We ran r2SCAN meta-GGA on Tc<sub>3</sub>N [P6<sub>3</sub>/mmc, No. 194] and found that its B<sub>0</sub> is 351 GPa.
We ran r2SCAN+U on FeSbO<sub>3</sub> [Cmc2<sub>1</sub>, No. 36] and found that its B<sub>0</sub> is 72 GPa.
We ran r2SCAN meta-GGA on Ba2GeS4 [Pnma] and found that its B<sub>0</sub> is 35 GPa.
When CaAgWReO<sub>8</sub> [P2/c, No. 13] is calculated with r2SCAN meta-GGA, the B<sub>0</sub> is 65 GPa.
We ran r2SCAN+rVV10 on α-zinc thioaluminate and found that its B<sub>0</sub> is 97 GPa.
We ran r2SCAN meta-GGA on RuPtAl<sub>2</sub> [P2<sub>1</sub>, No. 4] and found that its B<sub>0</sub> is 200 GPa.
When Sc<sub>2</sub>CuN [P4/nmm, No. 129] is calculated with r2SCAN meta-GGA, the B<sub>0</sub> is 138 GPa.
When MgTi<sub>2</sub>ZnAl<sub>4</sub> [Pmmm, No. 47] is calculated with r2SCAN meta-GGA, the B<sub>0</sub> is 102 GPa.
When Ru4Ga4Ge4Si [Cmce] is calculated with r2SCAN meta-GGA, the B<sub>0</sub> is 162 GPa.
We ran r2SCAN meta-GGA on YAg<sub>3</sub>S<sub>3</sub> [R-3, No. 148] and found that its B<sub>0</sub> is 72 GPa.
We ran r2SCAN+rVV10 on AgBiSnSeS2 [P3m1] and found that its B<sub>0</sub> is 61 GPa.
When Hf<sub>2</sub>V<sub>2</sub>O<sub>9</sub> [Cmce, No. 64] is calculated with r2SCAN+U, the B<sub>0</sub> is 126 GPa.
We ran r2SCAN+U on BaCu3O4 [Cmmm] and found that its B<sub>0</sub> is 88 GPa.
We ran r2SCAN meta-GGA on TiAlGe [Cmcm, No. 63] and found that its B<sub>0</sub> is 118 GPa.
We ran r2SCAN meta-GGA on SiB<sub>4</sub>As<sub>3</sub> [P-43m, No. 215] and found that its B<sub>0</sub> is 139 GPa.
We ran r2SCAN meta-GGA on Ca<sub>2</sub>PtO<sub>4</sub> [P-62m, No. 189] and found that its B<sub>0</sub> is 141 GPa.
We ran r2SCAN meta-GGA on Ir<sub>4</sub>Si<sub>5</sub> [P2<sub>1</sub>/m, No. 11] and found that its B<sub>0</sub> is 218 GPa.
We ran r2SCAN+D3 on trifluorosulfonium tetrafluoroborate [P6<sub>3</sub>mc, No. 186] and found that its B<sub>0</sub> is 12 GPa.
When Ag2Au3In [R32] is calculated with r2SCAN meta-GGA, the B<sub>0</sub> is 120 GPa.
When Mg2CdV2O8 [Cmce] is calculated with r2SCAN meta-GGA, the B<sub>0</sub> is 115 GPa.
We ran r2SCAN meta-GGA on YZnSi [P-6m2, No. 187] and found that its B<sub>0</sub> is 92 GPa.
When LiBeCr(PO<sub>4</sub>)<sub>2</sub> [P3, No. 143] is calculated with r2SCAN+U, the B<sub>0</sub> is 142 GPa.
When ZnIn<sub>4</sub>ON<sub>4</sub> [R3m, No. 160] is calculated with r2SCAN+rVV10, the B<sub>0</sub> is 141 GPa.
When AlSi2ON3 [P63/m] is calculated with r2SCAN meta-GGA, the B<sub>0</sub> is 215 GPa.